Compound & Case & Theory & Remark & Magnetic moment of the Mo solute [μB] \\
\hline
Mo in the Σ = 5 (210) symmetric tilt boundary of fcc Cu, tilt axis [001] & substituting for Cu, 1.17 solute atoms per nm² & DFT-r2SCAN & the functionals differ on the solute's moment & 1.36 \\